Calculations on Li<sub>2</sub>Co (R-3m) with PBEsol+DMFT at 600 K with a fixed double counting, paramagnetic yield a DMFT gap in the paramagnetic phase of 0.0 eV, a m*/m<sub>band</sub> (DMFT) of 2.51, a linear specific-heat coefficient γ (DMFT, per f.u.) of 25.8 mJ/(mol K²), a largest single-axis instantaneous local moment from dynamical mean-field theory of 1.58 μ_B and a DMFT long-time local moment along one axis in the paramagnetic state, maximum over sites of 0.85 μ_B.

Calculations on HgCd<sub>2</sub>BeTe<sub>4</sub> (P2<sub>1</sub>) with r2SCAN+rVV10 yield a V/N of 31.0 Å³/atom.

Calculations on Pd<sub>2</sub>CuHg (P4/mmm) with r²SCAN yield a shear modulus of 43 GPa and a Young's modulus of 118 GPa.

Calculations on Cu<sub>2</sub>RuO<sub>5</sub> (P2/m) with HSE yield a theoretical E<sub>g</sub> of 0.00 eV.

Calculations on MoNi<sub>2</sub>Cu (Pmmm) with r²SCAN yield a V/N of 11.9 Å³/atom.

Calculations on Ba<sub>2</sub>Ti<sub>2</sub>Te<sub>5</sub> (P2<sub>1</sub>2<sub>1</sub>2<sub>1</sub>) with r²SCAN yield a net magnetic moment μ of 0.00 μB/atom.

With r²SCAN, we obtain for Mo<sub>4</sub>Si (P-4m2) a net magnetic moment μ of 0.00 μB/atom.

Calculations on K<sub>2</sub>Be<sub>2</sub>Ta<sub>2</sub>SiO<sub>10</sub> (Cm) with a learned potential, on a structure that the potential relaxed and DFT didn't yield a volume after relaxation with a machine-learning interatomic potential instead of DFT of 11.00 Å³/atom, a MLFF formation energy E<sub>form</sub> of the MLFF-optimised structure without DFT re-optimisation of -2.959 eV/atom and a machine-learned force field energy above the hull of competing phases (MLFF-optimised geometry, not optimised by DFT) of 89 meV atom⁻¹.

With r2SCAN+rVV10, we obtain for MoGeBi (P2/c) a D<sub>calc</sub> of 9.61 g/cm^3, an E<sub>hull</sub> (compound itself excluded from the hull) of 80 meV atom⁻¹, an atomisation energy per atom of 4.24 eV/atom and a density of states at the Fermi level of 0.41 per eV per atom.

Calculations on HfZr8Os3B12 (Pmmm) with r²SCAN yield a shear modulus of 181.5 GPa and a Young's modulus of 434 GPa.

With r2SCAN+rVV10, we obtain for Sr<sub>2</sub>AgHgSnSb (P3m1) a formation energy of -0.76 eV/atom.

With r2SCAN+rVV10, we obtain for the (100) surface of Tl3CuTeSe (I213) a surface energy γ of 0.12 J m⁻².

Calculations on Ag<sub>2</sub>MnV<sub>3</sub>S<sub>8</sub> (P2<sub>1</sub>3) with r2SCAN+rVV10 yield a D<sub>calc</sub> of 4.37 g/cm^3, an E<sub>hull</sub> (compound itself excluded from the hull) of 10 meV atom⁻¹, an atomisation energy per atom of 4.38 eV/atom and a density of states at the Fermi level of 0.46 per eV per atom.

With r²SCAN, we obtain for NdMnN<sub>2</sub> (Pmmn) a N<sub>2</sub> release energy of 2.52 eV per molecule and a first-step weight loss due to N<sub>2</sub> release of 1.2 %.

With r2SCAN+U+rVV10, we obtain for the (10-1) facet of FeBrCl<sub>2</sub> (C2/c) a surface energy γ of 0.18 J m⁻².

Calculations on K3NaNp2O6 (C2/m) with r²SCAN yield a theoretical lowest direct bandgap of 1.37 eV.

With r2SCAN+DMFT at 600 K with a fixed double counting, paramagnetic, we obtain for NbCr<sub>2</sub>P<sub>2</sub> (P-3) (double counting: fixed, bands: r2scan, kelvin: 600) a DMFT gap in the paramagnetic phase of 0.0 eV, a DMFT long-time local moment along one axis in the paramagnetic state, maximum over sites of 1.09 μ_B and a largest single-axis instantaneous local moment from dynamical mean-field theory of 2.34 μ_B.

Calculations on B<sub>3</sub>P<sub>3</sub>N<sub>8</sub> (Cc) (no spin) with HSE yield a formation energy of -0.72 eV/atom.

With r2SCAN+rVV10, we obtain for CuPd<sub>2</sub>Te<sub>2</sub> (C2) a V/N of 20.6 Å³/atom.

Calculations on Ag<sub>2</sub>Sn<sub>2</sub>Te<sub>3</sub> (P2<sub>1</sub>/c) with r2SCAN+rVV10 yield a V/N of 28.9 Å³/atom.

With r2SCAN+rVV10, we obtain for Cs<sub>5</sub>Ag<sub>5</sub>ZnAs<sub>4</sub> (P2/m) a D<sub>calc</sub> of 5.04 g/cm^3, an E<sub>hull</sub> (compound itself excluded from the hull) of 39 meV atom⁻¹ and an atomisation energy per atom of 2.64 eV/atom.

Calculations on CaHf(BO<sub>3</sub>)<sub>2</sub> (R3) with PBE0 yield a formation energy of -3.07 eV/atom.

Calculations on V3Tc2O10 (P42/mnm) with r2SCAN+U yield a net magnetic moment μ of 0.00 μB/atom.

With r2SCAN+rVV10, we obtain for LiBiO<sub>2</sub>(OH)<sub>2</sub> (P2<sub>1</sub>/c) a K<sub>0</sub> of 85 GPa.